Computed values

* wurtzite indium monoantimonide (space group #186): PBE+D3(BJ) softest optical mode frequency at q = 0 (negative if unstable) 26.37 1/cm
* Mo₂P₃F₃ (space group #65): r2SCAN largest Mo–ligand distance in the first coordination shell 2.342 Å
* CsZr₂P₂ (space group #139): PBE density 4.015 g cm⁻³, mean nearest-neighbour (NN) spacing 2.899 Å, lattice parameter along the a axis 4.540 Å, cell length c 15.14 Å, ⟨d_NN⟩ (Zr site, 4-fold coordination) 2.605 Å
* Sn₃GeSi₂N₈ (space group #6): HSE06@PBE theoretical band gap 2.72 eV
* 4H-carborundum, +2.4% shear strain between [11-20] and [1-100]: PBEsol mean nearest-neighbour (NN) spacing 1.878 Å, minimum first-shell distance around C 1.877 Å, largest C–ligand distance in the first coordination shell 1.896 Å
* LaIrIn₅ (space group #123), +1.6% biaxial strain in the (001) plane: r2SCAN density of states within about 0.2 eV of the Fermi energy 0.313 states/eV per atom
* TaWSe₄, nanosheet, +2% uniaxial strain in its plane, at right angles to a shortest lattice vector: PW91 density of states within about 0.2 eV of the Fermi energy 0.510 states/eV per atom
* CoZn2WO6 (space group R3): PBE+U E_form -1.83 eV atom⁻¹